formula	theory	remark	result
decomposition of adsorbed CH₂NH₂ to adsorbed CH₂ and adsorbed NH₂ on Co/Si-terminated CoSi₂(110)	harmonic transition-state theory on rev-vdW-DF2	this method missed its lab check on barriers	log10(k1/s⁻¹), forward step, T = 200 °C 3.6; log10(k1/s⁻¹), forward step, T = 300 °C 5.3; log10(k1/s⁻¹), forward step, T = 400 °C 6.6; common logarithm of the rate constant of the back reaction in s⁻¹ per site, at 300 °C and unit coverages -3.1
reaction Pt(CH3)(Cp)* → Pt(CH3)* + (Cp)* on Pt(111)	harmonic transition-state theory on optB88-vdW//rev-vdW-DF2	the same calculation in rev-vdW-DF2 missed its lab check on barriers; an adsorbate's ring lies on the surface, and has nearly left its metal; the saddle has no imaginary mode on a rigid slab	log10(k1/s⁻¹), forward step, T = 200 °C 10.2; log10(k1/s⁻¹), forward step, T = 300 °C 10.8; log10(k1/s⁻¹), forward step, T = 400 °C 11.2